Simulation summary

At the optPBE-vdW level, a substitutional Ge impurity at the Sb site in ordered AlAs₀.₅Sb₀.₅ (C2/m, No. 12) (1 in 18) shows a density of states within about 0.4 eV of the Fermi level of 0.374 states/eV per atom. At the HISS level, a substitutional Ge impurity at the Si site (7-fold site) in Pd₂AuSi₄ (R3̄m, No. 166) (1 in 28) shows a density of states within about 0.4 eV of the Fermi level of 0.245 states/eV per atom. According to GGA-PBEsol, Ni5Cu6 (C2/m) has a density of states within about 0.4 eV of the Fermi level of 1.219 states/eV per atom. At the HSE level, neutral C in an interstitial position in CaLa₄Te₅ (I4/m, No. 87) (30-atom cell) shows a density of states within about 0.4 eV of the Fermi level of 0.385 states/eV per atom. At the GGA-PBEsol level, a neutral Zn antisite on the La site in LaZn₂Al₂ (I4/mmm, No. 139) (25-atom cell) shows a density of states within about 0.4 eV of the Fermi level of 0.352 states/eV per atom. At the optB88-vdW level, L12 TiPd₃ (Pm3̄m, No. 221) shows a density of states within about 0.4 eV of the Fermi level of 0.890 states/eV per atom. According to r²SCAN, MgLaRh₄ (F4̄3m, No. 216) has a density of states within about 0.4 eV of the Fermi level of 0.902 states/eV per atom. At the GGA-PBEsol level, Ca₄Zn₃Sn (R3̄m, No. 166) shows a density of states within about 0.4 eV of the Fermi level of 0.596 states/eV per atom. At the SCAN+rVV10 level, Y₂AgNi₃Ge₄ (C222, No. 21) shows a density of states within about 0.4 eV of the Fermi level of 0.445 states/eV per atom. According to optPBE-vdW, a substitutional O impurity at the C site (site 2 of 4) in ordered Si₁.₅Sn₀.₅C (P3m1, No. 156) (1 in 12) has a density of states within about 0.4 eV of the Fermi level of 0.134 states/eV per atom. At the r²SCAN level, AuCu₂SbS₄ (Fmm2, No. 42) shows a density of states within about 0.4 eV of the Fermi level of 0.210 states/eV per atom. According to HISS, a neutral La interstitial in SrLa₂Bi₉ (P4/mmm, No. 123) (24-atom cell) (remark: doubtful) has a density of states within about 0.4 eV of the Fermi level of 0.372 states/eV per atom. At the BEEF-vdW level, neutral Li in an interstitial position in TiBiAl₂O₆ (R3, No. 146) (40-atom cell) shows a density of states within about 0.4 eV of the Fermi level of 0.276 states/eV per atom, a spin polarisation near the Fermi level of 93.71 %, a net spin moment of the cell of 5.001 μB and a largest spin moment on one atom of 1.057 μB. According to r²SCAN, a substitutional Fe impurity at the Ir site in TiTaIr₂Co₄ (P4mm, No. 99) (1 in 8) has a density of states within about 0.4 eV of the Fermi level of 0.687 states/eV per atom, a spin polarisation near the Fermi level of -67.16 %, a net spin moment of the cell of 18.58 μB and a largest spin moment on one atom of 2.591 μB. At the HSE level, neutral Li in an interstitial position in Mn₃TeO₈ (P2, No. 3) (24-atom cell) shows a density of states within about 0.4 eV of the Fermi level of 0.052 states/eV per atom, a spin polarisation near the Fermi level of 100 %, a net spin moment of the cell of 23 μB and a largest spin moment on one atom of 3.557 μB. At the r²SCAN level, a substitutional Se impurity at the Co site in PtCoO₂ (R3̄m, No. 166) (1 in 7) shows a density of states within about 0.4 eV of the Fermi level of 0.422 states/eV per atom. According to r²SCAN+SOC, a neutral C vacancy (site 1 of 2) in HfTa5C6 (C2/m) (36-atom cell) has a density of states within about 0.4 eV of the Fermi level of 0.289 states/eV per atom. At the r²SCAN level, a substitutional Ti impurity at the Pt site in Pt₂B (P6₃/mmc, No. 194) (1 in 16) shows a density of states within about 0.4 eV of the Fermi level of 0.468 states/eV per atom. According to DFT-LDA, a neutral Cu antisite on the In site (next to 6 Co) in CoCuIn₂ (P6/mmm, No. 191) (36-atom cell) has a density of states within about 0.4 eV of the Fermi level of 0.730 states/eV per atom, a spin polarisation near the Fermi level of -49.12 % and a largest spin moment on one atom of 1.300 μB. At the DFT-LDA level, TiMoGe₄ (Pmn2₁, No. 31) shows a density of states within about 0.4 eV of the Fermi level of 0.580 states/eV per atom. According to r²SCAN, P substituting for V (site 1 of 3) in V5S8 (C2/m) (20% P) (remark: doubtful) has a density of states within about 0.4 eV of the Fermi level of 0.321 states/eV per atom and a spin polarisation near the Fermi level of 79.52 %. According to HISS, a neutral Ni-on-Zn antisite (site 3 of 3) in Ni4AuZn3 (Pmma) (32-atom cell) has a density of states within about 0.4 eV of the Fermi level of 0.314 states/eV per atom. According to GGA-PBEsol, a substitutional Rh impurity at the Cr site in L12 CrPt₃ (Pm3̄m, No. 221) (1 in 8) (remark: doubtful) has a density of states within about 0.4 eV of the Fermi level of 1.173 states/eV per atom, a spin polarisation near the Fermi level of 45.88 %, a net spin moment of the cell of 16.36 μB and a largest spin moment on one atom of 2.683 μB. According to HSEsol, a substitutional Ag impurity at the Mg site (site 2 of 5) in Mg₁₄InSn (P4/mmm, No. 123) (1 in 28) has a density of states within about 0.4 eV of the Fermi level of 0.335 states/eV per atom. At the HSE level, a substitutional Sc impurity at the Zr site (6-fold site) in hexagonal zirconium monoxide (16.7% Sc) shows a density of states within about 0.4 eV of the Fermi level of 0.234 states/eV per atom. According to DFT-LDA, the neutral Se vacancy (next to 2 Al and 1 Sb) in AlSbSe₄ (C2/m, No. 12) (36-atom cell) has a density of states within about 0.4 eV of the Fermi level of 0.430 states/eV per atom. At the r²SCAN+rVV10 level, Cu on a lattice site in alpha-tin (1 in 32) shows a density of states within about 0.4 eV of the Fermi level of 0.264 states/eV per atom. At the optPBE-vdW level, a neutral Co vacancy (next to 2 Al, 8 Co and 2 Ti) in TiCo6Al (P4/mmm) (32-atom cell) shows a density of states within about 0.4 eV of the Fermi level of 1.301 states/eV per atom, a spin polarisation near the Fermi level of -55.47 %, a net spin moment of the cell of 23.55 μB and a largest spin moment on one atom of 1.343 μB. At the rMS-RPBEl level, MgRh₂Pt (P4/mmm, No. 123) shows a density of states within about 0.4 eV of the Fermi level of 0.798 states/eV per atom. At the GGA-PBEsol level, a substitutional Zn impurity at the In site (site 5 of 5) in In₅Al₂N₃As₄ (R3m, No. 160) (1 in 15) shows a density of states within about 0.4 eV of the Fermi level of 0.097 states/eV per atom. According to MS-PBEl, Cd₂Sn₂As₃P (Fmm2, No. 42) has a density of states within about 0.4 eV of the Fermi level of 0.089 states/eV per atom and an energy of mixing from CdSnAs2 and CdSnP2 in the P-4m2 structure of 2.686 meV/atom. At the r²SCAN+rVV10 level, SnTe₅ (Cmcm, No. 63) shows a density of states within about 0.4 eV of the Fermi level of 0.595 states/eV per atom.